DFT results

crystal, symmetry, functional, result
monoclinic Pd2BaSe4, No. 11, r2SCAN+rVV10, calculated least direct gap 0.77 eV
tetragonal AgSc2Y, No. 99, DFT-r2SCAN, plasma frequency 2.99 eV; rms Fermi velocity 3.06 ×10⁵ m/s; resistivity times mean free path 20.9 ×10⁻¹⁶ Ω m²; lowest plasma frequency 1.94 eV; highest plasma frequency 3.40 eV; resistivity times mean free path along best axis 17.1 ×10⁻¹⁶ Ω m²